Calculated properties

Co2Fe2MnNiPdPt (space group R3m, no. 160), under 3 GPa; PBE; density of states at the Fermi level 1.193 states/eV per atom; spin polarisation near the Fermi level -65.61 %; largest spin moment on one atom 3.305 μB
Si2TaZr (space group R-3m, no. 166), +2% (0001) biaxial strain; PW91; density of states at the Fermi level 0.585 states/eV per atom; energy relative to the unstrained cell 5.160 meV/atom; mean in-plane stress, positive in tension 2.249 GPa
Ge7Pb (space group P3m1, no. 156), under 4 GPa; GFN1-xTB (tight binding); density of states at the Fermi level 0.127 states/eV per atom
WC-type molybdenum mononitride; LDA; density of states at the Fermi level 0.525 states/eV per atom; mean Fermi velocity 6.528 10⁵ m/s
Al2Pd3Zn3 (space group Pmm2, no. 25); LAK; density of states at the Fermi level 0.274 states/eV per atom
HfN2Ti (space group Pmmn, no. 59); LDA; density of states at the Fermi level 0.299 states/eV per atom
TaZn2 (space group Fd-3m); PBEsol; density of states at the Fermi level 0.346 states/eV per atom; shear modulus (Hill average) 118.8 GPa; Young's modulus (Hill average) 291.9 GPa; elastic constant C11 339.2 GPa; elastic constant C12 99.39 GPa; elastic constant C44 118.0 GPa
WS3 (space group Pm-3m); PBEsol; density of states at the Fermi level 0.632 states/eV per atom
TaTi (space group Cmmm, no. 65), -1% (010) biaxial strain; LDA; density of states at the Fermi level 1.845 states/eV per atom; mean Fermi velocity 3.445 10⁵ m/s
Ba-122 (Ba122); PBE (remark: doubtful); density of states at the Fermi level 0.614 states/eV per atom
antiperovskite Fe3NNi; r²SCAN; density of states at the Fermi level 0.703 states/eV per atom; spin polarisation near the Fermi level -71.51 %; largest spin moment on one atom 2.669 μB
InBi (space group Pmmn); r²SCAN; density of states at the Fermi level 0.407 states/eV per atom; mean Fermi velocity 11.47 10⁵ m/s
BInP2 (space group R3m, no. 160), under 3 GPa; PBEsol; density of states at the Fermi level 0.153 states/eV per atom; mean Fermi velocity 4.620 10⁵ m/s
CeLa3O4 (space group Amm2, no. 38), under 15 GPa; PBE+D3(BJ)+U; density of states at the Fermi level 0.868 states/eV per atom; spin polarisation near the Fermi level 26.61 %; largest spin moment on one atom 0.981 μB
Ti4In2SiO (space group P-3m1); PBEsol; density of states at the Fermi level 0.798 states/eV per atom
cubic Laves phase Au2Na, -1.5% (001) biaxial strain; PBE; density of states at the Fermi level 0.238 states/eV per atom; energy relative to the unstrained cell 2.620 meV/atom; mean in-plane stress, positive in tension -1.427 GPa
CGePb2 (space group R3m, no. 160), [0001], [1-100] shear strain component = +3.6%; SCAN; density of states at the Fermi level 0.234 states/eV per atom
L12 FeNi3, [001] axis strained by +1.5%, remaining dimensions unchanged; WC; density of states at the Fermi level 0.770 states/eV per atom; spin polarisation near the Fermi level -60.99 %; largest spin moment on one atom 2.859 μB [experiment: unstrained FeNi3 (Cu3Au type (L1_2), Pm-3m): ordered moment = 2.97 μB (for Fe, 298 K, neutron diffraction and magnetization)]
AuSmSn (space group P63mc, no. 186); r²SCAN+D3(BJ); density of states at the Fermi level 2.290 states/eV per atom; spin polarisation near the Fermi level 79.35 %; largest spin moment on one atom 5.234 μB
Ag3Au3Sn2 (space group Pm, no. 6), cell parameters taken from Au3Cu3Sn2; PBE; density of states at the Fermi level 0.241 states/eV per atom
C3NTa4 (space group Fmm2, no. 42); PBE; density of states at the Fermi level 0.618 states/eV per atom
nickel disilicide (NiSi2) (space group Fm-3m, no. 225); PBE; density of states at the Fermi level 0.305 states/eV per atom
HfMoSe4 (space group P-6m2, no. 187), under 6 GPa; LDA (VWN); density of states at the Fermi level 0.244 states/eV per atom
CdI2-type platinum diselenide; LDA; density of states at the Fermi level 0.269 states/eV per atom
EuNaTl2 (space group P4/mmm, no. 123); LAK; density of states at the Fermi level 0.604 states/eV per atom; largest spin moment on one atom 6.540 μB
AgCuPd2 (space group C2/m, no. 12); PBE; density of states at the Fermi level 0.516 states/eV per atom; mean Fermi velocity 5.702 10⁵ m/s; shear modulus (Hill average) 47.20 GPa; Young's modulus (Hill average) 127.3 GPa; Poisson's ratio (Hill average) 0.349; longitudinal speed of sound in a polycrystal 4.387 km/s
HfSe4Zr (space group R-3m, no. 166), +1% (0001) biaxial strain; PBEsol; density of states at the Fermi level 0.296 states/eV per atom; energy relative to the unstrained cell 2.997 meV/atom; mean in-plane stress, positive in tension 2.321 GPa
HfTa (space group Cmmm), on the lattice of TiTa; r²SCAN+SOC; density of states at the Fermi level 1.492 states/eV per atom; mean Fermi velocity 4.496 10⁵ m/s
O6Sr2TaTi (space group Fm-3m, no. 225); PBEsol; density of states at the Fermi level 0.207 states/eV per atom
Ge2NiPt5Si2 (space group Cm, no. 8), -2% (001) biaxial strain; LDA; density of states at the Fermi level 0.343 states/eV per atom; mean in-plane stress, positive in tension -5.772 GPa
Bi2S3Sb (space group P-3m1, no. 164), under 2 GPa; PBE (remark: doubtful); density of states at the Fermi level 0.560 states/eV per atom
IrNiSi (space group F-43m, no. 216); r²SCAN; density of states at the Fermi level 0.794 states/eV per atom; mean Fermi velocity 3.728 10⁵ m/s